{"formula": "cubic cadmium sulfide", "sg": "F-43m, No. 216", "case": "O interstitial defect (O(i))", "xc": "DD-RSH-CAM", "remark": "a lower state may be missing; this method missed its lab check", "(0/+) thermodynamic transition level above the valence band edge [eV]": 1.08, "(0/+) thermodynamic transition level below the conduction band edge [eV]": 1.60}
{"formula": "tetragonal lead titanate", "sg": "P4mm, No. 99", "case": "Cu interstitial defect (Cu(i))", "xc": "r2SCAN with HSE06 band edges", "remark": "a lower state may be missing; less sure for a partly filled d or f shell; the host's gap is unsure", "(2+/3+) thermodynamic transition level above the valence band edge [eV]": 0.49, "(2+/3+) thermodynamic transition level below the conduction band edge [eV]": 2.57, "(+/2+) thermodynamic transition level above the valence band edge [eV]": 1.64, "(+/2+) thermodynamic transition level below the conduction band edge [eV]": 1.42}
{"formula": "magnesium oxide", "case": "O monovacancy (V(O)), minimum-energy configuration at every charge state", "xc": "HSE", "remark": "not checked against measurements", "(+/2+) thermodynamic transition level above the valence band edge [eV]": 2.57, "pressure derivative of the (+2/+1) level position above the valence-band maximum [meV/GPa]": -23, "d(EC − ET)/dp, +2/+1 level [meV/GPa]": 87}
{"formula": "monoclinic HfO2", "sg": "P21/c", "case": "C on O's site next to C on O's site, in its lowest form at each charge", "xc": "HSE", "remark": "its two charges lie on unlike sites or axes; not checked against measurements", "(0/+) thermodynamic transition level above the valence band edge [eV]": 3.68, "pressure derivative of the (+1/0) level position above the valence-band maximum [meV/GPa]": 37, "d(EC − ET)/dp, +1/0 level [meV/GPa]": -37}
{"formula": "B-tantalum pentoxide", "sg": "C2/c, No. 15", "case": "Au interstitial defect (Au(i))", "xc": "G0W0 from r2SCAN + r2SCAN relaxation energies", "remark": "a lower state may be missing; spin-orbit coupling matters here, and is left out; less sure for a partly filled d or f shell; the host's gap is unsure; not converged with the cell's size; not checked against measurements", "(+/3+) thermodynamic transition level above the valence band edge [eV]": 1.54}
{"formula": "a vacancy of Ge in free-standing monolayer GeS (puckered)", "xc": "r2SCAN+rVV10 + SOC", "remark": "an unsure charge correction; such values missed their lab check", "(+/2+) thermodynamic transition level above the valence band edge [eV]": -1.08, "(+/2+) thermodynamic transition level below the conduction band edge [eV]": 3.04, "(+2/+1) transition level referenced to vacuum [eV]": -6.42}
{"formula": "theta-alumina", "sg": "C2/m, No. 12", "case": "pair made of an O monovacancy and a F dopant on an O site (V(O)–F(O)), minimum-energy configuration at every charge state", "xc": "HSE", "remark": "its two charges lie on unlike sites or axes; not checked against measurements", "(-/0) thermodynamic transition level above the valence band edge [eV]": 5.92, "pressure derivative of the (0/-1) level position above the valence-band maximum [meV/GPa]": 11, "d(EC − ET)/dp, 0/-1 level [meV/GPa]": 34}
{"formula": "alpha-Si3N4", "sg": "P31c", "case": "As on N's site, on the 6c site with 3 Si neighbours at a mean 1.73 Å", "xc": "G0W0 from r2SCAN + r2SCAN relaxation energies", "remark": "the host's gap may be too narrow; not converged with the cell's size; not checked against measurements", "(+/2+) thermodynamic transition level above the valence band edge [eV]": 1.22, "(0/+) thermodynamic transition level above the valence band edge [eV]": 1.47, "(2-/0) thermodynamic transition level above the valence band edge [eV]": 5.35}
{"formula": "diamond (carbon)", "case": "O at a substitutional site (O(C))", "xc": "HSE", "remark": "a charge may not be stable; the host's gap may be too narrow", "(2-/-) thermodynamic transition level above the valence band edge [eV]": 5.14, "(2-/-) thermodynamic transition level below the conduction band edge [eV]": 0.16}
{"formula": "free-standing 2H-MoS2 monolayer with B at the S site", "xc": "rev-vdW-DF2", "remark": "such values missed their lab check", "(0/+) thermodynamic transition level above the valence band edge [eV]": -0.19, "(0/+) thermodynamic transition level below the conduction band edge [eV]": 1.92, "(+1/0) transition level referenced to vacuum [eV]": -6.35, "(-/0) thermodynamic transition level above the valence band edge [eV]": 0.68, "(-/0) thermodynamic transition level below the conduction band edge [eV]": 1.05, "(0/-1) transition level referenced to vacuum [eV]": -5.48}
{"formula": "Ta on Zr's site beside an adatom of H in free-standing monolayer 1T-ZrS2", "xc": "HSE", "remark": "such values missed their lab check", "(+/2+) thermodynamic transition level above the valence band edge [eV]": 1.22, "(+/2+) thermodynamic transition level below the conduction band edge [eV]": 0.83, "(+2/+1) transition level referenced to vacuum [eV]": -5.89, "(0/+) thermodynamic transition level above the valence band edge [eV]": 1.46, "(0/+) thermodynamic transition level below the conduction band edge [eV]": 0.59, "(+1/0) transition level referenced to vacuum [eV]": -5.64}
{"formula": "3C-silicon carbide", "case": "Pd dopant on a Si site (Pd(Si))", "xc": "G0W0 from r2SCAN + r2SCAN relaxation energies", "remark": "less sure for a partly filled d or f shell; not converged with the cell's size; not checked against measurements", "(+/2+) thermodynamic transition level above the valence band edge [eV]": 0.65}
{"formula": "germanium", "case": "pair made of P at a substitutional site and P at a substitutional site (P(Ge)–P(Ge)), minimum-energy configuration at every charge state", "xc": "r²SCAN", "remark": "the pair may not be bound; one charge would lose its carrier to a band", "(+/2+) thermodynamic transition level above the valence band edge [eV]": -0.04, "pressure derivative of the (+2/+1) level position above the valence-band maximum [meV/GPa]": 8, "d(EC − ET)/dp, +2/+1 level [meV/GPa]": 39}
{"formula": "silicon", "case": "pair made of an O interstitial defect and a H interstitial defect (O(i)–H(i)), minimum-energy configuration at every charge state", "xc": "r²SCAN", "(-/+) thermodynamic transition level above the valence band edge [eV]": 0.47, "pressure derivative of the (+1/-1) level position above the valence-band maximum [meV/GPa]": -16, "d(EC − ET)/dp, +1/-1 level [meV/GPa]": -1}
{"formula": "boron carbide", "sg": "Cm, No. 8", "case": "Sb dopant on a C site (Sb(C)), Wyckoff 2a site, 6-fold coordinated by B, mean neighbour distance 1.74 Å", "xc": "HSE", "remark": "the host's gap may be too narrow; this method missed its lab check", "(-/+) thermodynamic transition level above the valence band edge [eV]": 2.89, "(-/+) thermodynamic transition level below the conduction band edge [eV]": 0.90}
{"formula": "rutile GeO2", "sg": "P42/mnm", "case": "interstitial P", "xc": "r2SCAN with HSE06 band edges + a hydrogenic model with r2SCAN's band mass", "remark": "a lower state may be missing; the host's gap may be too narrow", "(+/2+) thermodynamic transition level above the valence band edge [eV]": 3.67, "(+/2+) thermodynamic transition level below the conduction band edge [eV]": 0.09, "(0/+) thermodynamic transition level above the valence band edge [eV]": 3.73, "(0/+) thermodynamic transition level below the conduction band edge [eV]": 0.02}
{"formula": "hexagonal boron nitride", "case": "As dopant on a N site (As(N))", "xc": "HSE", "remark": "the host's gap may be too narrow", "(0/+) thermodynamic transition level above the valence band edge [eV]": 0.60, "(0/+) thermodynamic transition level below the conduction band edge [eV]": 4.91, "(-/0) thermodynamic transition level above the valence band edge [eV]": 4.98, "(-/0) thermodynamic transition level below the conduction band edge [eV]": 0.53}
{"formula": "free-standing 1T-PtSe2 monolayer with Ta at the Pt site", "xc": "r2SCAN+rVV10 + SOC", "remark": "such values missed their lab check", "(0/+) thermodynamic transition level above the valence band edge [eV]": 0.67, "(0/+) thermodynamic transition level below the conduction band edge [eV]": 0.73, "(+1/0) transition level referenced to vacuum [eV]": -5.09, "(-/0) thermodynamic transition level above the valence band edge [eV]": 1.51, "(-/0) thermodynamic transition level below the conduction band edge [eV]": -0.11, "(0/-1) transition level referenced to vacuum [eV]": -4.24}
{"formula": "C on Se's site in free-standing monolayer 1T-SnSe2", "xc": "r2SCAN+rVV10 + SOC", "remark": "the same atoms are lower as another defect; such values missed their lab check", "(+/2+) thermodynamic transition level above the valence band edge [eV]": -0.13, "(+/2+) thermodynamic transition level below the conduction band edge [eV]": 1.21, "(+2/+1) transition level referenced to vacuum [eV]": -6.43, "(0/+) thermodynamic transition level above the valence band edge [eV]": 0.59, "(0/+) thermodynamic transition level below the conduction band edge [eV]": 0.49, "(+1/0) transition level referenced to vacuum [eV]": -5.70}
{"formula": "free-standing 2H-MoTe2 monolayer with Ge at the Mo site", "xc": "r2SCAN+rVV10 + SOC", "remark": "such values missed their lab check", "(0/+) thermodynamic transition level above the valence band edge [eV]": -0.11, "(0/+) thermodynamic transition level below the conduction band edge [eV]": 1.15, "(+1/0) transition level referenced to vacuum [eV]": -5.06, "(-/0) thermodynamic transition level above the valence band edge [eV]": 0.58, "(-/0) thermodynamic transition level below the conduction band edge [eV]": 0.46, "(0/-1) transition level referenced to vacuum [eV]": -4.36}
{"formula": "IGZO", "sg": "P2/m, No. 10", "case": "N interstitial defect (N(i)), ordered-cation model, N↑ − N↓ equivalent to 0 μB at q = +3 and 1 μB at q = +2", "xc": "DD-r2SCAN", "remark": "an unsure charge correction", "(2+/3+) thermodynamic transition level above the valence band edge [eV]": 1.32, "(2+/3+) thermodynamic transition level below the conduction band edge [eV]": 2.76}
{"formula": "monoclinic arsenic telluride", "case": "P dopant on a Te site (P(Te)), 4i lattice site, nearest-neighbour shell of 3 As atoms, mean separation 2.80 Å", "xc": "r2SCAN+rVV10 with HSE06 band edges + a hydrogenic model with r2SCAN's band mass", "remark": "spin-orbit coupling matters here, and is left out; not converged with the cell's size; this method missed its lab check", "(-/0) thermodynamic transition level above the valence band edge [eV]": 0.00, "(-/0) thermodynamic transition level below the conduction band edge [eV]": 0.76}
{"formula": "ordered Hf0.5Zr0.5O2", "sg": "P21, No. 4", "case": "F interstitial defect (F(i)), atomically ordered alloy", "xc": "HSE", "remark": "a lower state may be missing; the guest may have taken a host atom's site; a charge may not be stable; the carriers may be the host's own; the host's gap may be too narrow; this method missed its lab check", "(2+/3+) thermodynamic transition level above the valence band edge [eV]": 0.36, "(2+/3+) thermodynamic transition level below the conduction band edge [eV]": 5.38, "(+/2+) thermodynamic transition level above the valence band edge [eV]": 0.55, "(+/2+) thermodynamic transition level below the conduction band edge [eV]": 5.20}
{"formula": "zinc-blende Ge0.5Si0.5", "case": "Mn dopant on a Si site (Mn(Si))", "xc": "HSE", "remark": "less sure for a partly filled d or f shell; this method missed its lab check", "(-/0) thermodynamic transition level above the valence band edge [eV]": 0.46, "(-/0) thermodynamic transition level below the conduction band edge [eV]": 0.63}
{"formula": "Zr on Mo's site beside a vacancy of Se in free-standing monolayer 2H-MoSe2", "xc": "HSE", "remark": "such values missed their lab check", "(2-/-) thermodynamic transition level above the valence band edge [eV]": 1.58, "(2-/-) thermodynamic transition level below the conduction band edge [eV]": 0.40, "(-1/-2) transition level referenced to vacuum [eV]": -4.15}
{"formula": "Cl adatom on a freestanding 1T-phase SnS2 monolayer", "xc": "dielectric-dependent range-separated hybrid r2SCAN", "remark": "such values missed their lab check", "(-/+) thermodynamic transition level above the valence band edge [eV]": 2.16, "(-/+) thermodynamic transition level below the conduction band edge [eV]": 1.43, "(+1/-1) transition level referenced to vacuum [eV]": -5.87}
{"formula": "Al7BN8", "sg": "Cm", "case": "Sb on B's site, an ordered alloy", "xc": "r2SCAN with HSE06 band edges", "remark": "the host's gap may be too narrow", "(2-/0) thermodynamic transition level above the valence band edge [eV]": 4.17, "(2-/0) thermodynamic transition level below the conduction band edge [eV]": 0.92}
{"formula": "interstitial O in amorphous In-Ga-Zn oxide (In:Ga:Zn = 2:1:3)", "case": "at a site where it rests at charge 0 as a peroxide ion, with O bonded to Zn at 2.01 Å, Zn at 2.01 Å, Zn at 2.05 Å, and O bonded to Zn at 1.92 Å, In at 2.20 Å", "xc": "HSE", "remark": "a learned potential made the glass; not checked against measurements, and a related check on crystals missed; one site in one model", "(2-/0) thermodynamic transition level above the valence band edge [eV]": 1.37}
{"formula": "hexagonal La2O3", "sg": "P-3m1", "case": "interstitial Li", "xc": "DD-RSH-CAM", "remark": "a lower state may be missing; a less sure level; may be too shallow; r2SCAN misplaces the host's 4f levels; the carriers may be the host's own; the host's gap may be too wide; this method missed its lab check", "(0/+) thermodynamic transition level above the valence band edge [eV]": 5.50, "(0/+) thermodynamic transition level below the conduction band edge [eV]": 0.78}
{"formula": "an extra Sb atom in porous organosilicate glass (SiCOH) with two methyl groups to three Si", "case": "mean over cells' lowest sites", "xc": "DD-PBE0 on r2SCAN geometries", "remark": "not checked against measurements; the glass is a bond-switching model", "(+/2+) thermodynamic transition level above the valence band edge [eV]": 3.00, "(0/+) thermodynamic transition level above the valence band edge [eV]": 5.11, "(-/0) thermodynamic transition level above the valence band edge [eV]": 7.71}
{"formula": "aluminum nitride", "case": "pair made of a Ge dopant on an Al site and a C dopant on a N site (Ge(Al)–C(N)), minimum-energy configuration at every charge state", "xc": "r²SCAN", "remark": "not checked against measurements", "(0/+) thermodynamic transition level above the valence band edge [eV]": 0.46, "pressure derivative of the (+1/0) level position above the valence-band maximum [meV/GPa]": -1, "d(EC − ET)/dp, +1/0 level [meV/GPa]": 43}
{"formula": "beta-Ga2O3", "sg": "C2/m", "case": "Fe on Ga's site, in its lowest form at each charge", "xc": "DD-r2SCAN", "remark": "not checked against measurements", "(-/0) thermodynamic transition level above the valence band edge [eV]": 4.66, "pressure derivative of the (0/-1) level position above the valence-band maximum [meV/GPa]": 20, "d(EC − ET)/dp, 0/-1 level [meV/GPa]": 24, "measured": "Ga2O3 (β, C2/m): defect level below the conduction band = 0.8 eV (for Fe, deep acceptor, mainly on octahedral Ga(II) site)"}